| crystal | case | theory | remark | share of the named motion in the band [%] |
|---|---|---|---|---|
| otherwise H-covered Si(001)-2×1 | band of the wag of SiH2 bonded to two Si (mixed with the bend of SiH bonded to Cl and two Si; one mode per cell) at the reacting site before the step Cl* + H* → HCl(g) (with one atom from each of two neighbouring top atoms that aren't dimerised (SiH-Cl and SiH-H); each site atom also has an outer H), 2.4 nm² cell | r²SCAN+rVV10 | - | 64 |
| adsorbate-free Co(0001) | band of the twist of CH2 bonded to C and S (mixed with the rock of CH3 bonded to C; the higher in wavenumber of 2 such; one mode per cell) at the reacting site after the step EtSH → SEt* + H* (EtSH dissociates at a bond to H), 0.8 nm² cell | r²SCAN+rVV10 | the product may have lower forms | 42 |
| Q³ α-cristobalite SiO2(101) surface (4.9 SiOH nm⁻²) | band of the Hf-O stretch of OH bonded to Hf (mixed with the bend of OH bonded to Hf; the 2nd highest in wavenumber of 3 such; one mode per cell) at the reacting site before the step Hf-O-H* + SiCl4 → Hf-O-SiCl3* + HCl (earlier: HfCl4 binds at O-H and loses Cl as HCl, then H2O replaces the grafted group's Cl with OH, releasing HCl (three times)), 1.6 nm² cell | r²SCAN+rVV10 | less sure, as it couples to atoms that were held | 42 |
| hydroxylated monoclinic HfO2(-111) with terminal and bridging OH densities of 2.3 and 2.3 nm⁻² respectively | band of the Hf-O stretch of O bonded to two Hf (mixed with the skeletal bend at Hf bonded to two Cl and two O; one mode per cell) at the reacting site after the step O-H* + O-HfCl3* → (O)2HfCl2* + HCl (earlier: HfCl4 binds at O-H and loses Cl as HCl), 1.3 nm² cell | r²SCAN+rVV10 | the product may have lower forms; less sure, as it couples to atoms that were held | 41 |